First-principles data

1. CH3CH(CH3)C(CH3)CH3(a) → CH3C(CH3)C(CH3)CH3(a) + H(a) on the Ru(10-11) facet: r2SCAN+rVV10//rev-vdW-DF2 (remark: not checked against measurements) reaction energy (each species adsorbed separately) -0.74 eV